Within DFT (r2SCAN), Al<sub>4</sub>PtBaGe<sub>2</sub> (R-3m) is found to have an average volume of barium atoms by Bader partitioning of 28.1 Å³, an average volume of platinum atoms by Bader partitioning of 38.9 Å³, an average volume of aluminum atoms by Bader partitioning of 8.4 Å³ and an average volume of germanium atoms by Bader partitioning of 36.8 Å³.

LaFe4Cm3O12 (Pm) was studied in r2SCAN+U, where its average volume of lanthanum atoms by Bader partitioning equals 17.2 Å³, its average volume of iron atoms by Bader partitioning equals 7.3 Å³, its ⟨V<sub>Bader</sub>⟩(Cm) equals 16.4 Å³ and its average volume of oxygen atoms by Bader partitioning equals 11.9 Å³.

MnCuCsSe<sub>3</sub> (P2<sub>1</sub>/m) was studied in r2SCAN+rVV10, where its average volume of cesium atoms by Bader partitioning equals 36.2 Å³, its average volume of copper atoms by Bader partitioning equals 13.2 Å³, its average volume of manganese atoms by Bader partitioning equals 10.7 Å³ and its average volume of selenium atoms by Bader partitioning equals 30.2 Å³.

SnAu<sub>3</sub>Ag<sub>2</sub> (Cmmm) was studied in DFT (r2SCAN), where its average volume of silver atoms by Bader partitioning equals 16.2 Å³, its average volume of gold atoms by Bader partitioning equals 20.1 Å³ and its average volume of tin atoms by Bader partitioning equals 17.9 Å³.

Within DFT (r2SCAN), Mg3MnS4 (P2/c) is found to have an average volume of magnesium atoms by Bader partitioning of 5.6 Å³, an average volume of manganese atoms by Bader partitioning of 11.4 Å³ and an average volume of sulfur atoms by Bader partitioning of 28.1 Å³.

RbLu(NH2)4 (C2/c) was studied in DFT (r2SCAN), where its average volume of rubidium atoms by Bader partitioning equals 27.9 Å³, its average volume of lutetium atoms by Bader partitioning equals 12.8 Å³, its average volume of nitrogen atoms by Bader partitioning equals 18.6 Å³ and its average volume of hydrogen atoms by Bader partitioning equals 5.3 Å³.

Within DFT (r2SCAN), HfIrAl (P-62m) is found to have an average volume of hafnium atoms by Bader partitioning of 13.3 Å³, an average volume of iridium atoms by Bader partitioning of 30.3 Å³ and an average volume of aluminum atoms by Bader partitioning of 7.4 Å³.

Au<sub>5</sub>As<sub>3</sub> (Amm2) was studied in DFT (r2SCAN), where its average volume of gold atoms by Bader partitioning equals 20.0 Å³ and its average volume of arsenic atoms by Bader partitioning equals 18.7 Å³.

Within DFT (r2SCAN), ferroelectric lithium niobate (R3c) is found to have an average volume of lithium atoms by Bader partitioning of 3.0 Å³, an average volume of niobium atoms by Bader partitioning of 9.1 Å³ and an average volume of oxygen atoms by Bader partitioning of 13.6 Å³.

Within DFT (r2SCAN), Rh<sub>4</sub>NiV<sub>4</sub> (I4/mmm) is found to have an average volume of vanadium atoms by Bader partitioning of 10.7 Å³, an average volume of nickel atoms by Bader partitioning of 11.2 Å³ and an average volume of rhodium atoms by Bader partitioning of 16.1 Å³.

Ca5Mg4In (P4/mmm) was studied in DFT (r2SCAN), where its average volume of calcium atoms by Bader partitioning equals 17.7 Å³, its average volume of magnesium atoms by Bader partitioning equals 42.7 Å³ and its average volume of indium atoms by Bader partitioning equals 46.4 Å³.

C<sub>16</sub>H<sub>30</sub>Si<sub>2</sub> (P-1) was studied in r2SCAN+rVV10, where its average volume of silicon atoms by Bader partitioning equals 4.6 Å³, its average volume of carbon atoms by Bader partitioning equals 12.4 Å³ and its average volume of hydrogen atoms by Bader partitioning equals 7.2 Å³.

barium rhodate (P6<sub>3</sub>/mmc) was studied in DFT (r2SCAN), where its average volume of barium atoms by Bader partitioning equals 23.1 Å³, its average volume of rhodium atoms by Bader partitioning equals 10.4 Å³ and its average volume of oxygen atoms by Bader partitioning equals 12.7 Å³.

Hf5Ge4 (P63/mcm) was studied in DFT (r2SCAN), where its average volume of hafnium atoms by Bader partitioning equals 15.3 Å³ and its average volume of germanium atoms by Bader partitioning equals 22.2 Å³.

KCrCO<sub>7</sub>P (P2<sub>1</sub>) was studied in r2SCAN+U, where its average volume of potassium atoms by Bader partitioning equals 21.3 Å³, its average volume of chromium atoms by Bader partitioning equals 6.9 Å³, its average volume of carbon atoms by Bader partitioning equals 3.2 Å³, its average volume of phosphorus atoms by Bader partitioning equals 2.7 Å³ and its average volume of oxygen atoms by Bader partitioning equals 15.4 Å³.

SnAu<sub>3</sub>P<sub>7</sub> (P2<sub>1</sub>/m) was studied in DFT (r2SCAN), where its average volume of gold atoms by Bader partitioning equals 22.8 Å³, its average volume of tin atoms by Bader partitioning equals 18.8 Å³ and its average volume of phosphorus atoms by Bader partitioning equals 18.1 Å³.

UFeSr<sub>2</sub>O<sub>6</sub> (P2<sub>1</sub>/c) was studied in r2SCAN+U, where its average volume of strontium atoms by Bader partitioning equals 16.5 Å³, its average volume of iron atoms by Bader partitioning equals 9.6 Å³, its average volume of uranium atoms by Bader partitioning equals 13.8 Å³ and its average volume of oxygen atoms by Bader partitioning equals 14.0 Å³.

Within DFT (r2SCAN), La2Ru3B5 (C2) is found to have an average volume of lanthanum atoms by Bader partitioning of 21.6 Å³, an average volume of ruthenium atoms by Bader partitioning of 17.3 Å³ and an average volume of boron atoms by Bader partitioning of 9.9 Å³.

Al<sub>3</sub>AuIr<sub>2</sub>Hf<sub>3</sub> (P-62m) was studied in DFT (r2SCAN), where its average volume of hafnium atoms by Bader partitioning equals 13.5 Å³, its average volume of iridium atoms by Bader partitioning equals 29.7 Å³, its average volume of gold atoms by Bader partitioning equals 30.6 Å³ and its average volume of aluminum atoms by Bader partitioning equals 8.6 Å³.

Pt<sub>4</sub>Ge<sub>3</sub>Si (Pm) was studied in DFT (r2SCAN), where its average volume of platinum atoms by Bader partitioning equals 19.3 Å³, its average volume of germanium atoms by Bader partitioning equals 13.6 Å³ and its average volume of silicon atoms by Bader partitioning equals 10.8 Å³.

HfCe<sub>2</sub>LiS<sub>5</sub> (Cmc2<sub>1</sub>) was studied in DFT (r2SCAN), where its average volume of lithium atoms by Bader partitioning equals 3.2 Å³, its average volume of cerium atoms by Bader partitioning equals 20.1 Å³, its average volume of hafnium atoms by Bader partitioning equals 13.1 Å³ and its average volume of sulfur atoms by Bader partitioning equals 26.4 Å³.

Within r2SCAN+rVV10, CaYb(CN2)I2 (Cm) is found to have an average volume of calcium atoms by Bader partitioning of 13.8 Å³, an average volume of ytterbium atoms by Bader partitioning of 17.1 Å³, an average volume of carbon atoms by Bader partitioning of 6.6 Å³, an average volume of nitrogen atoms by Bader partitioning of 17.0 Å³ and an average volume of iodine atoms by Bader partitioning of 51.4 Å³.

SrPd(PO4)2 (P-3) was studied in DFT (r2SCAN), where its average volume of strontium atoms by Bader partitioning equals 17.2 Å³, its average volume of palladium atoms by Bader partitioning equals 10.6 Å³, its average volume of phosphorus atoms by Bader partitioning equals 2.9 Å³ and its average volume of oxygen atoms by Bader partitioning equals 13.9 Å³.

Within r2SCAN+rVV10, AcTeF (P63/mmc) is found to have an average volume of actinium atoms by Bader partitioning of 23.7 Å³, an average volume of tellurium atoms by Bader partitioning of 41.7 Å³ and an average volume of fluorine atoms by Bader partitioning of 13.2 Å³.